Computed values

Crystal; Case; Functional; Mean displacement of the anion sublattice relative to the cation sublattice [Å]; Effective charge of an anion over its travel [e]
polar orthorhombic (Pca21) ZrO2 with Dy on 6.25% of the cation sites and compensating vacancies on 1.56% of the O sites; stress-free, one quasi-random Zr30Dy2O63 cell, uniform polarization reversal through the tetragonal structure; r²SCAN+rVV10; 0.529; -1.97